Ag2Zn5Al in Pbam by PBEsol → mean atomic volume 15.0 Å³ per atom
NbAgN2 in R-3m, rhombohedral by PET-OMAD-S (machine-learned potential) → formation energy per atom -0.44 eV atom⁻¹
Ga3AlS4Cl4 in Cm, monoclinic by EV93 → conduction-band effective mass 0.55 m_e
BiBaF6 in R-3m, rhombohedral, under an applied pressure of 8 GPa by optB88-vdW → computed VBM–CBM gap 0.00 eV
C12O12Ru4S4 in I-43m, cubic, under an applied pressure of 4.5 GPa by r2SCAN+rVV10 → a 9.508 Å, ρ 3.356 g/cm^3, average nearest-neighbor distance 1.397 Å, volumetric strain -13.50 %
LuOBr in Pmmn, orthorhombic, lattice parameters set to ScOBr values by HSE06+D3(BJ) → computed lowest direct bandgap 5.556 eV
RuMo3V4 in P4/mmm, tetragonal by PBEsol → mean atomic volume 13.8 Å³ per atom
CsBi2 in Fd-3m by r2SCAN (remark: doubtful: the k-mesh, or the interpolation on it, may be too coarse) → density of states within about 0.2 eV of the Fermi energy 0.319 states/eV per atom